r2SCAN+D3(BJ)+SOC gives the (100) surface of TaIrZn2 (I-4m2) (6.3 Å film) an E_vac − EF of 4.67 eV. HSE06 gives TiZrN (001) (C2/m) (4.9 Å thick) an E_vac − EF of 3.84 eV. LDA predicts that SnPb₂S₃ (001) (Immm) (6.2 Å thick) (remark: doubtful) has an E_vac − EF of 4.09 eV. r2SCAN+SOC predicts that the (10-10) surface of Mg3IrCu2 (P-3m1) (11.4 Å film) has an E_vac − EF of 3.79 eV. r²SCAN gives hexagonal Pt₃U (0001) (9.9 Å thick) (remark: doubtful: the cell isn't fully relaxed) an E_vac − EF of 4.41 eV. MS-PBEl gives Zn₄PdHf (101) (P4/mmm) (11.5 Å thick) an E_vac − EF of 4.06 eV. r²SCAN gives CuAgYLa (110) (F4̄3m) (10.2 Å thick) an E_vac − EF of 2.99 eV. GGA-PBEsol predicts that Sn₃RuLa (100) (I4mm) (7.1 Å thick) has an E_vac − EF of 4.12 eV. HSE06 predicts that L21 InCu₂Zr (110) (4.5 Å thick) has an E_vac − EF of 3.95 eV. BEEF-vdW gives AlCuRu₄Mo₂ (112̄0) (R3̄m) (10.6 Å thick) an E_vac − EF of 4.95 eV. SCAN+rVV10 gives AlIn₂Zr (100) (I4/mmm) (4.1 Å thick) an E_vac − EF of 4.08 eV. MS0 gives Ag₂Au (100) (Immm) (8.5 Å thick) (remark: doubtful) an E_vac − EF of 4.38 eV. r2SCAN+rVV10 gives the (0001) surface of IrZn2Ge (P63/mmc) (8.2 Å film) an E_vac − EF of 3.97 eV. GGA-PBEsol gives the (110) surface of SrN (C2/m) (9.0 Å film) an E_vac − EF of 2.15 eV. r²SCAN predicts that InMg₂Ba₆ (100) (Fmmm) (12.1 Å thick) has an E_vac − EF of 2.49 eV. r²SCAN gives NiW₂P₃ (100) (C2/m) (12.1 Å thick) an E_vac − EF of 4.64 eV. AM05 predicts that In₂Li₃ (101̄1) (R3̄m) (3.9 Å thick) has an E_vac − EF of 2.32 eV. GGA-PBEsol predicts that the (110) surface of MgTiZn2 (Fm-3m) (6.7 Å film) has an E_vac − EF of 4.45 eV. GGA-PBEsol gives the (10-10) surface of Ba2NF (R-3m) (8.0 Å film) an E_vac − EF of 1.83 eV. HSE06 gives the (110) surface of AuCu2Zn (Pmm2) (6.5 Å film) an E_vac − EF of 4.67 eV. r²SCAN predicts that η-Sn₄Au (001) (Ccce) (9.8 Å thick) has an E_vac − EF of 4.43 eV. HSE06 gives AlAg (0001) (P6₃/m) (9.4 Å thick) an E_vac − EF of 4.20 eV. HSE06 predicts that a (110) film of Ti4IrCu (about 8 Å thick, with Au for the outermost Cu) (remark: doubtful) has an E_vac − EF of 4.17 eV. HSE06 predicts that Pt₈Ta (001) (I4/mmm) (7.8 Å thick) has an E_vac − EF of 5.28 eV. GGA-PBEsol predicts that the (001) surface of Y2SnTe4 (C2/m) (6.8 Å film) (remark: doubtful) has an E_vac − EF of 5.35 eV. LDA predicts that Ag₃Au₂Pd₂ (110) (C2/m) (7.3 Å thick) has an E_vac − EF of 5.28 eV. r2SCAN+SOC predicts that the (110) surface of UAs (Pm-3m) (14.6 Å film) has an E_vac − EF of 3.69 eV. MS-PBEl predicts that Ti₃B₄ (100) (Immm) (6.0 Å thick) has an E_vac − EF of 3.88 eV. HISS gives Mo₂HfN₃ (101̄0) (P6₃22) (8.7 Å thick) (remark: doubtful: the differences between the cells may be largely numerical noise or rounding) an E_vac − EF of 3.15 eV. HISS gives GaTi₃ (100) (Pmmn) (6.9 Å thick) an E_vac − EF of 4.55 eV. GGA-PBEsol gives the (11-20) surface of Hf2ZrNbN4 (P-6m2) (7.7 Å film) an E_vac − EF of 4.01 eV. r²SCAN gives Sr₃BaSb₂O (100) (I4mm) (7.4 Å thick) an E_vac − EF of 3.02 eV.